{"formula": "hexagonal gallium mononitride", "case": "Cr substituting for Ga, charge q = 0, 2S = 3, n_def = 1×10²⁰ cm⁻³", "xc": "HSE06 (partly with r²SCAN force constants) + T-matrix and Boltzmann transport", "remark": "the same calculation in r2SCAN missed its lab check; leaves out scattering by the defect's spin or reorientation; from a small supercell, whose images affect the defect strongly; the force constants are rough", "average defect scattering rate of 1 THz phonons from mass contrast alone [ns⁻¹]": 0.0028, "average defect scattering rate of 1.5 THz phonons from mass contrast alone [ns⁻¹]": 0.014, "average defect scattering rate of 2 THz phonons from mass contrast alone [ns⁻¹]": 0.046, "average defect scattering rate of 3 THz phonons from mass contrast alone [ns⁻¹]": 0.26, "average defect scattering rate of 4 THz phonons from mass contrast alone [ns⁻¹]": 1.2, "average defect scattering rate of 6 THz phonons from mass contrast alone [ns⁻¹]": 9.6}